Calculated properties

compound	symmetry	method	result	experimental value
wollastonite (CaSiO3)	P-1	r2SCAN	stiffness matrix element C44 67.0 GPa; stiffness matrix element C55 29.9 GPa; stiffness matrix element C66 45.1 GPa; stiffness matrix element C14 -0.1 GPa; stiffness matrix element C15 4.9 GPa; stiffness matrix element C16 -0.5 GPa	-
Hf3Ni4Bi2Sb2	I-42m	r2SCAN	band gap pressure coefficient -0.8 meV/GPa; calculated change in band gap per unit volumetric strain 0.09 eV; calculated slope of the minimum direct gap vs. ln(V/V_0) -0.12 eV; bulk modulus B 115 GPa	-
lithium mercury cadmium fluoride LiHgCdF6	No. 149	HSE06	largest sphere-integrated Hg moment magnitude 0.34 Bohr magnetons; largest sphere-integrated F moment magnitude 0.19 Bohr magnetons	-
Y4Pd5Pt intermetallic	No. 12	r2SCAN	width of the hyperbolic frequency range 0.00 eV; mean imaginary part of the interband dielectric function from 800 to 2500 nm 37	-
MnAl3	P42/mnm	r2SCAN	shear modulus μ 69.9 GPa; elastic modulus 168 GPa; Poisson ratio 0.20; crystallographic density D_x 3.47 g/cm^3; bulk modulus B 91.9 GPa; A_U 1.4	MnAl3 (phase not stated): density = 3.896 g/cm³ (X-ray)
potassium hexachloromanganate(II)	No. 229	r²SCAN+U+rVV10	V/N 30.9 Å³ per atom	-
Ti3Cu2Au2 intermetallic	No. 139	r2SCAN	⟨q_Bader⟩(Ti) 1.10 e; ⟨q_Bader⟩(Cu) -0.41 e; ⟨q_Bader⟩(Au) -1.21 e	-
C3H5KO4	No. 14	r²SCAN+rVV10	calculated smallest direct gap 5.68 eV	-
CdCl2·H2O	No. 63	r²SCAN+rVV10	ΔH_f -1.21 eV per atom	CdCl2(H2O) (Pnma): formation enthalpy = -688.4 kJ/mol, or -1.189 eV/atom (298 K)
LaIrSn3 intermetallic	No. 31	r2SCAN	reflectivity for light of wavelength 450 nm 50 %; reflectivity for light of wavelength 550 nm 50 %; reflectivity for light of wavelength 633 nm 50 %; reflectivity for light of wavelength 650 nm 51 %	-
rubidium calcium plutonium oxide Rb4CaPu3O8	No. 166	r²SCAN+U	absolute value of the spin moment μ_S at the Pu site (SOC included) 3.99 Bohr magnetons; total spin magnetization with SOC 13.55 μB per formula unit	-
Rb2MgMnBr6	R-3m	r²SCAN+U+rVV10	energy separation to the next valence band of the same spin 0.11 eV	-